{"formula": "SiMe4 adsorbed on hydroxylated monoclinic ZrO2(-111), with 4.5 bridging OH per nm²", "case": "molecular adsorption, coverage 0.75 nm⁻²", "xc": "r2SCAN+rVV10", "shortest nonbonded distance from H of the adsorbed species to Zr of the substrate surface [Å]": 2.80}